Simulation summary

## Co2NiCu3 (P3m1), (11-20) surface, 4.9 Å thick
r2SCAN results
work function: 4.40 eV

## orthorhombic tungsten diphosphide, Au dopant on a W site, doped with 8.33% gold
r2SCAN results
remark: doubtful: the average over energy may be far from the value at the Fermi level itself, and can even change the other way
density of states within about 0.4 eV of the Fermi level: 0.210 states/eV per atom

## Ti2CrN3 (P-3m1), neutral N vacancy (site 2 of 3), 48-atom cell, chemical potentials of the pure elements
optPBE-vdW results
remark: doubtful: it includes the strain energy of another functional's geometry
formation energy: 2.00 eV

## MgTaRh2 (P4/mmm), Nb dopant on a Ta site, substitution level 1/8
r2SCAN results
substitution energy: -0.07 eV

## tantalum monoxide (Pm-3m), (110) surface, 15.8 Å thick
HISS results
computed band gap: 0.00 eV

## HfZrSe3Te (P-3m1), neutral Zr vacancy, simulation box of 36 atoms
r2SCAN+D3(BJ)-ATM results
density of states within about 0.4 eV of the Fermi level: 0.121 states/eV per atom

## NbMoAlC (P63mc), Ti substituting for Mo, 1 in 8
HSE06 results
substitution energy: -1.72 eV

## Cd3S2Te (P6_3mc), (10-10) surface, 11.1 Å thick
PBEsol results
ionization energy: 5.13 eV

## Rb2Sb2SSe3 (P1), Cs dopant on a Rb site (next to 1 S and 5 Se), substitution level 1/8
TM results
remark: doubtful: it includes the strain energy of another functional's geometry
substitution energy: 0.02 eV

## Ta2Ru (Cmcm), neutral antisite Ru on the Ta sublattice (next to 6 Ru and 8 Ta), simulation box of 36 atoms
HISS results
density of states within about 0.4 eV of the Fermi level: 0.400 states/eV per atom

## RuNi3Al4 (P4/mmm), (110) surface, 8.3 Å thick
r2SCAN results
surface energy: 1.87 J/m²

## Ta2NbWS8 (Pmm2), neutral antisite W on the Ta sublattice (site 2 of 2), simulation box of 24 atoms
r2SCAN+D3(BJ) results
density of states within about 0.4 eV of the Fermi level: 0.474 states/eV per atom

## CaIrCoSi2 (I-4m2)
r2SCAN results
remark: without LO-TO splitting
highest zone-center phonon: 422 cm⁻¹

## Mg3Zr4 (I4/mmm)
SOGGA11 results
density of states within about 0.4 eV of the Fermi level: 0.785 states/eV per atom

## Cs2NaTiCl6, (110)-cut slab, ~11 Å thick, outermost Cl replaced by Br
PBEsol results
work function: 4.03 eV

## L21 VRu2Ga, neutral antisite vanadium on the Ga sublattice, simulation box of 32 atoms
r2SCAN+SOC results
density of states within about 0.4 eV of the Fermi level: 0.535 states/eV per atom

## MgYPd4Sn2 (R-3m), (10-10) surface, 6.7 Å thick
PBEsol results
work function: 3.88 eV

## In4Ga11GeP4Sb12 (Cm)
r2SCAN results
density of states within about 0.4 eV of the Fermi level: 0.107 states/eV per atom

## anatase titanium dioxide, Pd dopant on a Ti site, doped with 5.56% palladium
HSE06 results
computed widest gap near the Fermi level: 3.313 eV
computed gap between filled and empty levels: 3.313 eV
lab value: undoped TiO2 (anatase, I41/amd): band gap 3.25 eV

## GaBAl3N5 (Cm)
WC results
electron effective mass: 0.38 electron masses

## Y2ScTe2 (P4/mbm)
MACE-MPA-0 (machine-learned potential) results
elastic constant C44: 47.15 GPa
Poisson's ratio (Hill average): 0.282
longitudinal speed of sound in a polycrystal: 4.304 km/s
transverse speed of sound in a polycrystal: 2.373 km/s
elastic Debye temperature: 264.0 K

## AgAuAsPO4 (Pm)
HSE06+D3(BJ) results
remark: doubtful: it includes the strain energy of another functional's geometry
formation energy: -0.85 eV per atom

## Mg2ZrPt3 (P-3m1), neutral Zr-on-Pt antisite (next to 4 Mg and 4 Zr), 36-atom cell
r2SCAN results
density of states within about 0.4 eV of the Fermi level: 0.553 states/eV per atom

## YCuAl (P31m), In dopant on an Al site, substitution level 1/9
HSE06 results
substitution energy: 0.04 eV